DFT results

With RPBE-D3//r2SCAN+rVV10, we obtain for NbCl5 adsorbed on bare monoclinic HfO2(-111) (coverage 0.76 per nm², reacted: split into NbCl4 (on Hf and O) and Cl (on Hf), 1 Nb-Cl bond opened) (remark: not checked against measurements; other products may be lower) an adsorption energy of the reacted state relative to the gas-phase molecule (negative if exothermic) of -2.86 eV. With HSE, we obtain for Ge on Si's site next to P on Si's site in beta-Si3N4 (space group P63/m) (net spin 1 μB at charge -2 and 0 μB at charge -3) (remark: it has rearranged away from the named sites; one charge is never the lowest (negative U); the pair isn't bound at some charges; such energies were too low in their lab check) a vertical defect-to-conduction-band transition energy, initial charge -3 of 2.47 eV and a vertical PL energy, valence band hole captured by the defect at q = -3 of 3.30 eV. With GGA-PBEsol, we obtain for IrAl(110)/α-quartz SiO2(0001) CSL heterointerface (O-terminated SiO2) with interstitial N (one solute atom per 1.27 nm², matched at 10:6 surface cells, rotated by 0°, SiO2 strained by 1.4% and -0.6%) (remark: not checked against measurements; an idealized interface, with no sites tried inside the SiO2; the partner has distorted) an E_seg at the most stable site, relative to a bulk IrAl interstitial site (negative = bound) of -3.20 eV. With r2SCAN-D4//ωB97X-D3(BJ), we obtain for the product complex (PC) for TiHBr3 + H2 → TiH2Br2 + HBr (protolysis, gas phase) (singlet) (remark: not checked against measurements) a H_rel (298 K, separated reactants as zero) of 181.3 kJ/mol. With ωB97X-D3(BJ), we obtain for the gas-phase abstraction GeH4 + F → GeH3 + HF a reaction entropy change ΔS at 298 K and a pressure of 1 bar of 27.6 J/(mol K) and a zero-point energy difference (products minus reactants) of -1.0 kJ/mol. With r2SCAN on HSE06 geometries, we obtain for Zr-site Fe in monoclinic zirconium oxide (charge -2, spin 2, about C1 symmetry, nucleus: Fe with 6 O at 2.09 to 2.34 Å, part of the defect and with the most spin) (remark: transition-metal guests' couplings missed their lab check; the orbital term is left out, and may be large) an A_iso(⁵⁷Fe) of -18.6 MHz and a ⁵⁷Fe dipolar hyperfine parameter A_dip (A∥ = A_iso + 2A_dip) of 5.31 MHz. Calculations on Ti diffusion along the Ir(111)/O-terminated α-quartz SiO2(0001) coincidence interface (matched at 13:4 surface cells, rotated by 13.9°, SiO2 strained by -0.4% and -0.4%) with GGA-PBEsol (remark: the same calculation in r2SCAN missed its lab check; an idealized interface) yield a Q along [-101] (formation + migration) of 1.96 eV, a Q along [1-21] (formation + migration) of 1.96 eV, an activation energy in the easiest direction minus the bulk value of -2.84 eV and a lowest grain-boundary diffusion activation energy relative to bulk, including the segregation energy of -5.35 eV. With r²SCAN, we obtain for a freestanding 0.84-nm-thick (001)-oriented thin film of nickel monosilicide (space group Pnma) (12 atomic layers, both faces Si-terminated and cut 0.59 Å above the next Ni layer, 300 K, current along [010], by projection on atomic spheres) (remark: magnetic here, unlike the bulk, perhaps spuriously; another spin state competes) a ballistic conductance projected onto layer 1 from the top (Si), normalised to the total of 5.2 %. With r2SCAN+rVV10//rev-vdW-DF2, we obtain for c-[CH(O)CHCHCHCH]* → CHCHCHCHCHO* on Pt(111) (remark: the same calculation in rev-vdW-DF2 missed its lab check) an activation energy (E_a) relative to the adsorbed reactant state of 0.92 eV. Calculations on an O atom (bonded to 2 In, 1 Ga and 1 Zn; 3.04 Å from the defect) at interstitial H (charge -1; as H on metal; nearest metals In at 1.9 Å, In at 2.1 Å, Zn at 2.7 Å, Zn at 2.9 Å and In at 3.1 Å) in a-In–Ga–Zn–O with cation ratio In:Ga:Zn = 5:1:6 with LAK on r2SCAN geometries (remark: such values missed their lab check; a learned potential made the glass; usually not the lowest form at this charge) yield a ¹⁷O quadrupole coupling constant (C_Q) of -2.04 MHz. With r2SCAN on r2SCAN+rVV10 geometries, we obtain for an O atom (bonded to C, and to Ga of the surface; accepting an H bond from O) of intact adsorbed acetylacetone (enol) on clean In0.5Ga0.5As(110) surface (coverage 0.69 per nm²) (remark: the alloy is an ordered stand-in; less sure, as electrons probably drifted into a level that the hole pulls down) an O Bader charge (core-hole state, incl. hole charge) of -0.77 e and a ΔN_Bader of the adsorbate (core-hole state minus ground state, overestimates charge transfer) of 0.28. With PBEsol on HSE06 geometries, we obtain for Al-site Li in wurtzite aluminium nitride (space group P63mc) (charge +1, spin 3/2, about C3v symmetry, nucleus: N with 3 Al at 1.87 Å and 1 Li at 2.01 Å, 3.28 Å from the atom with the most spin) a ¹⁴N isotropic hyperfine coupling constant of 3.50 MHz, an axial part b of the ¹⁴N hyperfine interaction (A∥ = a_iso + 2b) of 3.71 MHz, a ¹⁴N nuclear quadrupole coupling constant of 1.54 MHz and a spin density integrated over the atom's Voronoi cell of 0.297 electrons. With harmonic transition-state theory on optB88-vdW//rev-vdW-DF2, we obtain for RhCl(CO)2(ads) → RhCl(CO)(ads) + CO(ads) on Si-covered Rh(211), initial Si coverage 3.7 atoms nm⁻² (1.07 nm² cell) (remark: the same calculation in rev-vdW-DF2 missed its lab check on clean surfaces' barriers; may be too fast, as any rise to the separated fragments isn't counted) a log10 of the reaction probability per gas-surface collision at 300 °C of 0.0. Calculations on the aqueous cleavage of the Si-O bond of Si(SiH3)3-OH (a cluster model of silicon) by F⁻ (3 further explicit waters, etchant at 1 mol/L, associative path) with PBE0-D3(BJ)/SMD//B3LYP-D4 (remark: this method missed its lab check) yield a G_rel of the product complex (25 °C, reference: infinitely separated reactants) of 87.2 kJ/mol. With PBEsol ΔSCF on r2SCAN geometries, we obtain for a Hf atom (bonded to 6 O at 2.00 to 2.28 Å; 2.1 Å from the defect's centre; 2.8 Å into the orthorhombic Hf0.5Zr0.5O2 from the electrode's outer plane that the polarization points towards) at an O vacancy (3.9 Å into the orthorhombic Hf0.5Zr0.5O2 from the electrode's outer plane that the polarization points towards) in a stack of orthorhombic Hf0.5Zr0.5O2 thin film between (111)-oriented TiN electrodes, with 5.6 additional oxygen atoms per square nanometer (remark: atoms' shifts narrowly missed their lab check; one small model of the interface; the oxide has a head-to-head domain wall; a final state screened by an electron from the metal, up to 1 eV under the poorly screened one; the oxide's binding energies are probably too high) a Hf 4f core-level shift relative to the free HfF4 molecule (solid BE from E_F, molecular BE from E_vac) of -8.76 eV. With RPBE, we obtain for interstitial F in the coincidence interface between Ta-terminated WC-type TaN(0001) and Si-terminated CoSi2(111) (one solute atom per 0.86 nm², matched at 7:12 surface cells, rotated by 10.9°, TaN strained by -2.2% and -2.2%) (remark: not checked against measurements; an idealized interface, with no sites tried inside the TaN) a segregation energy from its most stable form, which pushes one Co off its site into an interstice, in bulk CoSi2 (negative if bound) (most stable site) of -0.81 eV. With harmonic transition-state theory on optB88-vdW//rev-vdW-DF2, we obtain for adsorbed HCHO → adsorbed CH2 + adsorbed O on θ-CuAl2(101) with Al/Cu termination (remark: the same calculation in rev-vdW-DF2 missed its lab check on barriers) a log10 k_f(200 °C) in s⁻¹ of 8.3, a log10 k_f(300 °C) in s⁻¹ of 9.1, a log10 k_f(400 °C) in s⁻¹ of 9.8, a log10 of the reverse rate constant in s⁻¹ at 300 °C, per site at unit coverages of -3.8 and a log10 of the reaction probability per gas-surface collision at 300 °C of 0.0. With HSE06+rVV10 on r2SCAN+rVV10 geometries, we obtain for one Zr atom on defect-free freestanding single-layer 1T-PtS2 (remark: not checked against measurements; may not be converged; a trap on the path costs more to leave) a penetration barrier through the sheet from the landing site of 0.50 eV. With LC-ωPBE-D3(BJ)/SMD//B3LYP-D4, we obtain for the aqueous cleavage of the Si-Cl bond of Si(SiH3)3-Cl (a cluster model of silicon after a halogen's etch) by HF (2 further explicit waters, etchant at 1 mol/L, associative path) (remark: this method missed its lab check) a Gibbs free energy of activation ΔG‡ at 25 °C for the greatest climb from the reactants or any previously reached minimum of 69.6 kJ/mol and a log10 of the per-bond transition state theory rate in s⁻¹ at 25 °C in 1 M etchant of 0.6. With r2SCAN on HSE06 geometries, we obtain for S on C's site next to S on C's site in C (space group Fd-3m) (charge +1, spin 1/2, about C2h symmetry) a net unpaired spin on all carbon atoms combined of 0.58 electrons and a net unpaired spin on all sulfur atoms combined of 0.41 electrons. Calculations on the abstraction reaction Ga(C2H5)3 + CH3 → Ga(CH3CH)(C2H5)2 + CH4 in the gas phase with ωB97M-V//ωB97X-D3(BJ) (remark: this method missed its lab check on activation energies) yield an enthalpy of activation at 298 K (doublet pathway, from separated reactants) of 38.5 kJ/mol. With rev-vdW-DF2//r2SCAN+rVV10, we obtain for the reaction Cr* + CH3COOH(g) → Cr(CH3COO)* + H* (on O) at a top Cr atom (originally bonded to 5 O) on clean Cr2O3(01-12) surface (1.32 nm² cell) (remark: not checked against measurements) a reaction energy for uptake of the ligand of -2.26 eV. Calculations on a symmetric Σ9 (221)[1-10] tilt boundary with Co-for-Al substitution in NiAl (CsCl prototype) (1.35 solute atoms per nm²) with LDA + Landauer transport (remark: the same calculation in r2SCAN missed its lab check on pure metals' clean boundaries; a lower structure may exist; what a magnetic solute adds depends strongly on the functional; may not be converged) yield a spin-up specific resistance of 2.19 fΩ m² and a spin-down areal resistance of 2.38 fΩ m². Calculations on the elementary step HCOOH* ⟶ HCOO* + H* on a Ru(0001) surface precovered with hexafluoroacetylacetonate at 1.3 nm⁻² (1.59 nm² cell, hfac: hexafluoroacetylacetonate) with optB88-vdW//rev-vdW-DF2 (remark: not checked against measurements; an adsorbed state may be short-lived) yield a reaction energy relative to isolated adsorbed species, without coadsorbate interactions of -0.85 eV. Calculations on an O atom (bonded to 2 Ga and 1 Zn; 3.02 Å from the defect) at interstitial H (charge +1; as a hydroxyl; nearest metals Ga at 2.3 Å, Ga at 2.4 Å, Ga at 2.6 Å, Zn at 2.6 Å and Ga at 3.1 Å) in amorphous gallium-zinc oxide (5:1 Ga:Zn) with r²SCAN (remark: not checked against measurements; a learned potential made the glass; without the cell's charged background, about 0.2 eV higher per unit of positive charge; with the core hole its sign may differ) yield an O 1s binding energy shift without final-state effects, relative to the O average in the defect-free film of -0.14 eV and an initial-state chemical shift of the O 1s XPS binding energy from the same atom's defect-free value of 0.12 eV. With HSE, we obtain for Sb on La's site in hexagonal La2O3 (space group P-3m1) (net spin 0 μB at charge +2 and 1 μB at charge +1, in a metastable form at charge +1) (remark: one charge is never the lowest (negative U); one vibration describes it poorly; from an extrapolated curve; such barriers missed their lab check, and real ones can be far lower) a classical electron capture barrier at charge +2 from the configuration coordinate diagram of 0.06 eV. Calculations on the etch step (*O)3SiF + HF(g) + H2O(g) → (*O)2SiF2 + *OH + H2O(g) (HF breaking the Si-O back bond, with H2O as the proton's relay; biaxially strained by +4%) on hydroxylated α-cristobalite SiO2(101) with 4.9 single silanols per nm² (1.76 nm² cell) with RPBE//r2SCAN+rVV10 (remark: not checked against measurements) yield a coadsorption energy of the two molecules before reaction (negative = bound) of -0.77 eV, a ΔE (separated reactants → separated products) of 0.29 eV, an energy of the separated products relative to the separated reactants, at the most favourable site found of 0.01 eV, a reaction energy from the separated reactants to the adsorbed products, before desorption of 0.07 eV and a desorption energy (E_des) of the gas-phase product of 0.21 eV. Calculations on TaCl4(Me-amd)(g) → TaCl4(g) + Me-amd(g) (Me-amd: N,N'-dimethylacetamidinato) with PBE0-D3(BJ)//ωB97X-D3(BJ) (remark: not checked against measurements) yield a D_0 of 3.99 eV. With r²SCAN, we obtain for Y-doped orthorhombic Pbcn HfO2 with 6.25% of cation sites doped and charge-compensating O vacancies on 1.56% of O sites (clamped to the polar phase's (001) plane at -3% biaxial strain, in its own lowest orientation, one quasi-random Hf30Y2O63 cell) (remark: not checked against measurements) a pseudocubic short-axis length of 4.894 Å, an intermediate pseudocubic lattice parameter of 5.103 Å and a largest of the three pseudocubic cell lengths of 5.803 Å. With r2SCAN on HSE06 geometries, we obtain for Ga-site Ir in wurtzite gallium mononitride (charge -1, spin 3/2, about C3v symmetry, nucleus: Ga with 4 N at 1.91 to 1.95 Å, 3.25 Å from the atom with the most spin, mean of 3 alike) (remark: the isotropic part lacks core polarization; in a test radical the isotropic part was over 25% off the all-electron value) a Fermi contact term for ⁶⁹Ga of 5.09 MHz and a dipolar hyperfine coupling T(⁶⁹Ga) (A∥ = A_iso + 2T) of -0.69 MHz. Calculations on BaTiO3 (perovskite, 8 f.u.) with 1 Bi-for-Ba and 1 Na-for-Ba substitutions (lowest arrangement found, stress-free, space group P4mm, pseudocubic axes a ≤ b ≤ c) with LDA (remark: not checked against measurements; functionals give different space groups) yield a lattice parameter a of 3.902 Å, a b of 3.902 Å, a length of lattice vector c of 3.998 Å, a V_f.u. of 60.87 Å³ and an avg. ∠M–X–M (X = anion linking MX₆ octahedra) of 171.5 °. With HISS, we obtain for interstitial O near the a-Al2O3/a-SiO2 interface (2.0 Å into the amorphous Al2O3 from interface 1, bonded to 3 Al at charge +2, bonded to 4 Al at charge -2, Fermi level at the VBM of amorphous Al2O3, against O2 molecules) (remark: one site in one model; includes a wider rearrangement of the stack; not converged with the cell's size; not checked against measurements) a ΔH_f (q = -1) of 3.25 eV.